Simulation summary

cubic LuO$_{6}$Ra$_{2}$Sb (Fm-3m); DFT (r2SCAN); formation enthalpy -2.88 eV/atom
hexagonal C$_{2}$InNb$_{4}$Ni(11-20) surface (P-6m2), 6.2 Å thick film; DFT (PBEsol); electron work function 3.64 eV
tetragonal CoFe$_{2}$(110) surface (I4/mmm), 4.0 Å thick film; HSE12s (remark: doubtful: the cells may be in different spin or electronic states, so their differences needn't come from the stated change); density of states within about 0.2 eV of the Fermi energy 0.446 states/eV per atom; spin polarization near E$_{F}$ -32.00 %; largest on-site spin moment 3.419 μ_B
tetragonal AuPd$_{6}$Pt (P4/mmm), neutral point defect V$_{\mathrm{Pd}}$ (next to 4 Au and 8 Pd), 32-atom cell, μ$_{i}$ = μ$_{i}$(pure element); DFT (r2SCAN); formation energy 0.98 eV